Compound	Symmetry	Case	Theory	Remark	Result
Si-H oxidation in Si(SiH$_3$)(SnH$_3$)(OH)-H (SiGeSn model cluster) by CH3COOOH(aq)	-	multistep oxidation in 1 M etchant with 3 extra explicit solvent waters	ωB97M-V/SMD//B3LYP-D4	this method missed its lab check	Gibbs energy barrier at 25 °C (largest rise from the reactants or any minimum reached first) 115.4 kJ/mol; log10 of the Eyring rate per bond in s⁻¹ (25 °C, 1 mol/L of etchant) -7.4; log10 of the second-order Eyring rate constant per bond in L mol⁻¹ s⁻¹ (25 °C, dilute limit) -7.4
amorphous InGaZnO$_4$	-	O atom (bonded to 2 Ga and 1 Zn at 1.78 to 1.98 Å), pristine, quenched model 8	LAK on r²SCAN geometries	such values missed their lab check; a learned potential made the glass	quadrupole coupling C_Q of ¹⁷O 4.10 MHz
bond-breaking step that turns adsorbed SiHCH₂CHCH₂ into adsorbed SiCH₂CHCH₂ plus hydrogen adatom on Co/Si-terminated CoSi(100)	-	-	optB88-vdW//rev-vdW-DF2	not checked against measurements	reaction energy (each species adsorbed separately) 0.23 eV
amorphous Al2O3 with 7.2 OH per nm²	-	reaction O-H* + SiMe2(nOct)(NMe2) → O-SiMe2(nOct)* + HNMe2 (SiMe2(nOct)(NMe2) = (dimethylamino)dimethyl(octyl)silane), 2.22 nm² cell	r²SCAN+rVV10	one patch of a glass that a learned potential made; the slab has a lower form	length of the new Si-O bond in the product 1.69 Å
amorphous HfO$_2$ film surface with an areal OH density of 6.7/nm²	-	reaction [C2H5O]* + HfI4 → I* + [C2H5O]HfI3 at a full inhibitor layer of ethanol (bound by EtOH + OH* → C2H5O* + H2O; 5.9 per nm²), less one molecule per cell,, slab cell with a surface area of 1.19 nm²	HSE06-D3(BJ)//r²SCAN+rVV10	not checked against measurements; one patch of a glass that a learned potential made	reaction energy (from the separated reactants to the separated products) -0.68 eV
bare cobalt (0001) substrate	-	band of the symmetric C-H stretch of CH2 bonded to C and S (one mode per cell) at the reacting site after the step EtSH → SEt* + H* (EtSH dissociates at a bond to H), A$_{cell}$ = 0.8 nm²	GGA-PBEsol	such values missed their lab check in r2SCAN+rVV10; the product may have lower forms	harmonic wavenumber 2975 cm-1
amorphous phase of In-Ga-Zn-O with 4:2:3 cation stoichiometry	-	O atom (bonded to 2 In, 1 Ga and 1 Zn at 1.85 to 2.24 Å), pristine, quenched model 2	r²SCAN	such values missed their lab check; a learned potential made the glass; the sign means little, as η is near 1	quadrupole coupling C_Q of ¹⁷O -2.58 MHz; field-gradient asymmetry η 0.96
alpha-quartz SiO$_2$	-	defect pair of a native O interstitial and a Ge dopant on a Si site, +1 charge state, S = 1/2, symmetry close to C1	r²SCAN on HSE06 geometries	-	net spin on all the Ge atoms 0.00 electrons; net spin on all the O atoms 1.01 electrons; net spin on all the Si atoms 0.00 electrons
W(110) (clean surface)	-	reaction AlMe3 → C3H8Al* + H* (by C-H scission; AlMe3 = trimethylaluminium), slab cell with a surface area of 1.13 nm²	optB88-vdW//r²SCAN+rVV10	r2SCAN+rVV10 missed its lab check on barriers; a lower path may exist	activation barrier (from the adsorbed state) 0.49 eV; transition-state energy (relative to the separated reactants) -1.22 eV
bare Cu(111)	-	inhibitor layer of butyltrihydroxysilane (bound by Si(nBu)(OH)3 → SiC4H11O3* + ½ H2), 1.48 nm² cell	r²SCAN+rVV10	this method missed its lab check on layers' densities and losses	reaction energy per added molecule (from 0 to 0.7 per nm²) -1.20 eV; reaction energy per added molecule (from 0.7 to 1.3 per nm²) -1.46 eV; reaction energy per added molecule (from 1.3 to 2 per nm²) -1.63 eV; reaction energy per added molecule (from 2 to 2.7 per nm²) -1.28 eV; reaction energy per added molecule (from 2.7 to 3.4 per nm²) -1.64 eV; reaction energy per added molecule (from 3.4 to 4 per nm²) -1.44 eV
cyclo[C(C(CH)(CH$_2$))CCHC(CH$_3$)CHCH](ads) → cyclo[C(C(CH)(CH$_2$))CCHC(CH$_2$)CHCH](ads) + H(ads) on Ru(10$\bar{1}$5)	-	-	r²SCAN+rVV10//rev-vdW-DF2	the same calculation in rev-vdW-DF2 missed its lab check	activation barrier from the adsorbed reactant 0.59 eV
tetragonal Au$_2$Y	I4/mmm, #139	(100) single crystal, in-plane transport perpendicular to [010], fully diffuse surface scattering (p = 0)	r²SCAN + a Boltzmann size-effect model	not checked against measurements; its bulk resistivity comes from a calculation that missed its lab check	thin-film resistivity at 295 K (5 nm thick) 19.0 μΩ cm; thin-film resistivity at 295 K (10 nm thick) 14.5 μΩ cm; thin-film resistivity at 295 K (20 nm thick) 11.8 μΩ cm
2D heterojunction of monolayer BN and polar α-In$_2$Se$_3$-structured monolayer Ga$_2$Se$_3$	-	√7×√7 on √3×√3 cells, rotated by 11°, the polar layer strained to fit, the polar layer's dipole away from BN, which lies on its sixfold side	HSE06 on r²SCAN+rVV10 geometries	not checked against measurements	valence band maximum relative to the vacuum above (at 0.50 of the way from Γ to K in the supercell's folded zone) -6.545 eV; share of the valence band maximum on layer 1 from the bottom 100 %; share of the valence band maximum on layer 2 from the bottom 0.00 %; conduction band minimum relative to the vacuum above (at Γ in the supercell's folded zone) -4.745 eV; share of the conduction band minimum on layer 1 from the bottom 100 %; share of the conduction band minimum on layer 2 from the bottom 0.00 %
untwisted bilayer WSe$_2$ with stacking sequence AbA-AbA	-	under a normal load of 0.5 GPa, stacking sequence read from the bottom, uppercase = anion	r²SCAN+rVV10	not checked against measurements	energy (enthalpy) relative to AbA BcB stacking 86.33 meV per unit cell; interlayer spacing between the facing atomic planes 3.784 Å
cubic Pd$_3$NaO$_4$	Pm$\bar{3}$n, #223	geometry optimized at the r²SCAN level	HSE06 + Boltzmann transport with a constant relaxation time	the same calculation in r2SCAN missed its lab check on Hall coefficients for a constant mean free path	ordinary weak-field Hall coefficient at 295 K (negative if electron-like) 2.77 ×10⁻¹⁰ m³/C
Se-doped InP (F-43m, 6.25% of P sites substituted, 1.2×10²¹ cm⁻³)	-	periodic impurity array (q = 0), undoped r2SCAN+rVV10 latt. params., w/o SOC	r²SCAN	not checked against measurements; the sampled k-points may miss some valleys	Fermi level above the conduction band edge 1.035 eV